DFT results

Formula & Symmetry & System & Theory & Result & observed \\
\hline
Li1 Na1 S1 & P4/nmm & - & r2SCAN+rVV10 & mass density 1.99 g cm⁻³; energy relative to the most stable decomposition products -16 meV/atom; cohesive energy 3.35 eV atom⁻¹ & - \\
Br6 Ca2 Pb1 & P$\bar{3}$1m & - & r2SCAN+rVV10 & average volume per atom 33.4 Å^3/atom & - \\
K1 Pb2 Sb1 Te4 & P6$_{3}$/mmc & - & r2SCAN+rVV10 & total magnetic moment per atom 0.00 μB/atom & - \\
Ge1 Sb1 Te3 Tl1 & P3m1 & - & r2SCAN meta-GGA & ε$_{∞}$ 36.56 & - \\
double perovskite Ca$_{2}$TiSiO$_{6}$ & - & - & r2SCAN meta-GGA & total magnetic moment per atom 0.00 μB/atom & - \\
H4 Th1 Y1 & P4/mmm & - & r2SCAN meta-GGA & mass density 7.07 g cm⁻³; energy relative to the most stable decomposition products -2 meV/atom; cohesive energy 3.93 eV atom⁻¹; D(E$_{F}$) 0.22 per eV per atom & - \\
B4 C1 Tc3 & P6$_{3}$/mmc & - & time-dependent LDA & main EELS peak energy (TDDFT) 27.9 eV & - \\
KBrF4 & I4/mcm & - & HSE06 hybrid DFT & computed E$_{gap}$ 5.10 eV & - \\
Rb2Te5 & C2/m & - & r2SCAN+rVV10 & mass density 4.94 g cm⁻³; energy relative to the most stable decomposition products -19 meV/atom; cohesive energy 2.67 eV atom⁻¹ & - \\
eulytite-type bismuth germanate & - & - & r2SCAN meta-GGA & mass density 7.06 g cm⁻³; energy relative to the most stable decomposition products -25 meV/atom; cohesive energy 4.49 eV atom⁻¹ & density = 7.13 g/cm³ (cubic) \\
2H-molybdenum diselenide & - & - & r2SCAN+D4 & E$_{form}$ -0.76 eV atom⁻¹ & formation enthalpy = -234.4 kJ/mol (298 K, fluorine combustion calorimetry) \\
Cu1 Se3 Tl1 Zr1 & Cmcm & - & r2SCAN meta-GGA & E$_{form}$ -1.03 eV atom⁻¹ & - \\
Ca1 Ge3 Pd1 & I4mm & - & r2SCAN meta-GGA & total magnetic moment per atom 0.00 μB/atom & - \\
GaGe2Te & R3m & temperature: 300, doping: 20 & scattering in proportion to the density of states in r2SCAN & Seebeck coefficient at 300 K and an electron concentration of 10²⁰ cm⁻³ with a scattering rate proportional to the density of states 21 uV/K; Seebeck coefficient at 300 K and a hole concentration of 10²⁰ cm⁻³ (scattering rate proportional to the DOS) 26 uV/K & - \\
Hg1 Mg2 Te3 & Imm2 & - & r2SCAN+rVV10 with independent particles and r2SCAN+rVV10's gap, at long wavelengths & long-wavelength birefringence in the independent-particle approximation 0.042; long-wavelength refractive index (IPA) 2.66 & - \\
Co1 I1 Li2 O6 & P$\bar{1}$ & - & r2SCAN+U & average volume per atom 9.9 Å^3/atom & - \\